Computed values

Compound, Space group, Theory, Result
Y6TcO12, "R-3, no. 148", r2SCAN meta-GGA, nearest neighbours (Tc–O) 1.93 Å; nearest neighbours (Y–O) 2.18 Å
CaSn2Sb2, "Cmcm, no. 63", r²SCAN+rVV10, nearest neighbours (Sn–Sb) 3.13 Å; nearest neighbours (Sb–Sb) 3.16 Å; nearest neighbours (Sn–Sn) 3.16 Å; nearest neighbours (Ca–Sb) 3.29 Å
Mg2VNi9, P4/mmm, r2SCAN meta-GGA, nearest neighbours (Ni–Ni) 2.45 Å; nearest neighbours (V–Ni) 2.45 Å; nearest neighbours (Mg–Ni) 2.52 Å
Pd4AuGa, "Cmmm, no. 65", r2SCAN meta-GGA, nearest neighbours (Pd–Ga) 2.69 Å; nearest neighbours (Pd–Au) 2.70 Å
Li4Ge3SiO10, "P1, no. 1", r2SCAN meta-GGA, nearest neighbours (Si–O) 1.58 Å; nearest neighbours (Ge–O) 1.70 Å; nearest neighbours (Li–O) 1.91 Å
Sr2PtBi2, C2/m, r²SCAN+rVV10, nearest neighbours (Pt–Bi) 2.77 Å; nearest neighbours (Sr–Pt) 3.31 Å
Nb3CTe3, "P21/m, no. 11", r2SCAN meta-GGA, nearest neighbours (Nb–C) 2.16 Å; nearest neighbours (Nb–Te) 2.76 Å
C28H22Ag2Cl2O8, P-1, r²SCAN+rVV10, nearest neighbours (H–C) 1.08 Å; nearest neighbours (C–C) 1.36 Å; nearest neighbours (O–Cl) 1.44 Å; nearest neighbours (Ag–O) 2.36 Å